DFT results

SnSi3 (R3m) / DFT (LDA) / computed direct gap Eg,dir: 0.528 eV
trigonal Ba3SrTa2O9 (#164), +1.6% equibiaxial strain in (11-20) / PET-MAD-S 1.6 (machine-learned potential) / total energy per atom referenced to zero strain: 4.115 meV per atom / mean in-plane stress (negative in compression): 2.580 GPa